Simulation summary

r2SCAN, intrinsic part, bands filled at 300 K gives LuIr3Te2 (P-3m1) a σ_SH (r2SCAN) of 800 ħ/e S/cm and a r2SCAN spin Hall conductivity with spin polarization parallel to the spin current of 321 ħ/e S/cm. r2SCAN, intrinsic part, bands filled at 300 K gives Ta9RhSb2 (P-3c1) a σ_SH (r2SCAN) of -948 ħ/e S/cm and a r2SCAN spin Hall conductivity with spin polarization parallel to the spin current of 222 ħ/e S/cm. r2SCAN, intrinsic part, bands filled at 300 K predicts that HfTi3W2Al2 (Pn-3m) has a σ_SH (r2SCAN) of 392 ħ/e S/cm and a r2SCAN spin Hall conductivity with spin polarization parallel to the spin current of 0 ħ/e S/cm. r2SCAN, intrinsic part, bands filled at 300 K gives Ta6O (P-1) a σ_SH (r2SCAN) of -823 ħ/e S/cm and a r2SCAN spin Hall conductivity with spin polarization parallel to the spin current of 397 ħ/e S/cm. r2SCAN, intrinsic part, bands filled at 300 K gives sigma-phase Ta11Al4 a σ_SH (r2SCAN) of -433 ħ/e S/cm and a r2SCAN spin Hall conductivity with spin polarization parallel to the spin current of 30 ħ/e S/cm. r2SCAN, intrinsic part, bands filled at 300 K predicts that Ta3Bi13H4 (Pmma) has a σ_SH (r2SCAN) of 403 ħ/e S/cm and a r2SCAN spin Hall conductivity with spin polarization parallel to the spin current of 306 ħ/e S/cm. r2SCAN, intrinsic part, bands filled at 300 K predicts that Ta5VC3 (P31m) has a σ_SH (r2SCAN) of -1040 ħ/e S/cm and a r2SCAN spin Hall conductivity with spin polarization parallel to the spin current of 192 ħ/e S/cm. r2SCAN, intrinsic part, bands filled at 300 K gives CdBi4 (R-3m) a σ_SH (r2SCAN) of 773 ħ/e S/cm and a r2SCAN spin Hall conductivity with spin polarization parallel to the spin current of 365 ħ/e S/cm.